rev-vdW-DF2 run on KRhAs (P4/nmm) finished: magnetization M = 0.00 Bohr magnetons per atom
DFT (r2SCAN) run on PuNi4 (C2/m) finished: magnetization M = 0.73 Bohr magnetons per atom
r2SCAN+U run on Cr₂Sb₂O₁₁ (R3̄m) finished: magnetization M = 0.00 Bohr magnetons per atom
DFT (r2SCAN) run on Ni₄Si (Cmmm) (remark: the magnetic order is undecided) finished: magnetization M = 0.19 Bohr magnetons per atom
r2SCAN+rVV10 run on TlSrCl₃ (Pnma) finished: magnetization M = 0.00 Bohr magnetons per atom
DFT (r2SCAN) run on MgAg₂ (Cmcm) finished: magnetization M = 0.00 Bohr magnetons per atom
DFT (r2SCAN) run on NdCoGe (P4/nmm) (remark: 4f moments left out) finished: magnetization M = 0.00 Bohr magnetons per atom
r2SCAN+rVV10 run on Li₂P₂S₆ (C2/m) finished: magnetization M = 0.00 Bohr magnetons per atom
DFT (r2SCAN) run on ThNiSi₂ (Cmcm) finished: magnetization M = 0.00 Bohr magnetons per atom
DFT (r2SCAN) run on Na₅Ca₂ (I4/mmm) finished: magnetization M = 0.00 Bohr magnetons per atom
r2SCAN+rVV10 run on BeAu₂SiTe₄ (I4̄) finished: magnetization M = 0.00 Bohr magnetons per atom
DFT (r2SCAN) run on Y₃GeSe₂ (Immm) finished: magnetization M = 0.00 Bohr magnetons per atom
DFT (r2SCAN) run on Bi3MgO6 (R-3) finished: magnetization M = 0.10 Bohr magnetons per atom
hybrid DFT (HSE06) run on CuCdGaS3 (Cm) finished: magnetization M = 0.00 Bohr magnetons per atom
r2SCAN+U run on PbZnVO4(OH) (P212121) finished: magnetization M = 0.00 Bohr magnetons per atom
DFT (r2SCAN) run on Hf₃GaN (Cmcm) finished: magnetization M = 0.00 Bohr magnetons per atom